Simulation summary

| Formula | Space group | Case | Theory | Remark | Result | measured |
|---|---|---|---|---|---|---|
| ScZnSi | P-6m2 | - | rev-vdW-DF2 | - | density of states within about 0.4 eV of the Fermi level 0.422 states/eV per atom | - |
| PdSe2 | Pa-3 | (001) surface, 9.4 Å film | GGA-PBE | - | mean distance to the nearest neighbour 2.473 Å; distance between the film's outermost nuclei 7.873 Å; shortest distance between two atoms 2.399 Å | - |
| Ga$_{2}$AlSbAs$_{2}$ | No. 44 | - | GGA-PBEsol | - | lattice constant a 4.118 Å; lattice constant b 4.119 Å; lattice constant c 17.49 Å | - |
| CdCoF$_{4}$ | No. 65 | (010) slab, slab thickness = 3.5 Å | GGA-PBEsol | - | mean distance to the nearest neighbour 2.069 Å; distance between the film's outermost nuclei 2.374 Å; shortest distance between two atoms 2.040 Å | - |
| gallium phosphate (GaPO$_{4}$) | No. 82 | (100) slab, slab thickness = 9.9 Å | GGA-PBE | doubtful: it includes the strain energy of another functional's geometry | surface energy 0.87 J/m² | - |
| Y$_{3}$LuO$_{6}$ | No. 8 | - | GGA-PBEsol | - | volume 13.1 Å³ per atom | - |
| ordered Ge$_{0.5}$Si$_{0.5}$O$_{2}$ | No. 4 | (001) slab, slab thickness = 21.1 Å | vdW-DF-C09 | doubtful: it includes the strain energy of another functional's geometry | surface energy 1.65 J/m² | - |
| ordered SnS$_{0.25}$Se$_{1.75}$ | No. 156 | Sb on the Se site (Sb$_\text{Se}$) (site 5 of 7), 1 of 21 replaced | PBE+D3(BJ) | - | calculated gap between filled and empty levels 0.000 eV | - |
| cadmoselite (cadmium selenide) | - | (10$\bar{1}$0) slab, slab thickness = 7.5 Å | GGA-PBE | - | calculated band gap 1.34 eV | bulk CdSe (P63mc): band gap 1.7 eV (bulk) |
| Pt3ZnO6 | Cmmm | - | r²SCAN | - | lattice constant a 7.125 Å; lattice constant b 9.959 Å; lattice constant c 3.183 Å | - |
| HfZrTi$_{2}$S$_{8}$ | No. 6 | Ta on the Ti site (Ta$_\text{Ti}$) (site 1 of 2), 1 of 4 replaced | r²SCAN | - | net spin moment of the cell 0.937 μB; largest spin moment on one atom 0.403 μB | - |
| Rb$_{2}$CaHfSe$_{4}$ | No. 12 | (010) slab, slab thickness = 4.0 Å | LDA | - | ionization potential 5.11 eV | - |
| SiGe$_{11}$ | No. 156 | Tl on the Si site (Tl$_\text{Si}$), 1 of 4 replaced | r²SCAN+rVV10 | doubtful: the moment doesn't fit the electron count, so bands are partly filled on this k-mesh | net spin moment of the cell 0.567 μB; largest spin moment on one atom 0.042 μB | - |
| α-molybdenum trichloride | - | two-dimensional structure, 2-layer | GGA-PBEsol | doubtful: the pseudopotential, basis or grid may have caused an error | ionization potential 5.30 eV | - |
| InGaAlN$_{3}$ | No. 8 | - | GGA-PBEsol | - | transverse speed of sound in a polycrystal 3.925 km/s; elastic Debye temperature 564.8 K | - |
| TiSb2 | I4/mcm | (101) surface, 6.5 Å film | r²SCAN+SOC | doubtful: it includes the strain energy of another functional's geometry | surface energy 0.91 J/m² | - |